Calculated properties

We ran DFT (LDA) on a free-standing 2D crystal of 1T-vanadium ditelluride [P-3m1] (number of layers: 2) and found that its average DOS within approximately ±0.2 eV of the Fermi level is 0.800 states/eV per atom, its spin polarization P close to the Fermi level is -8.11 % and its maximum local spin moment is 0.569 Bohr magnetons.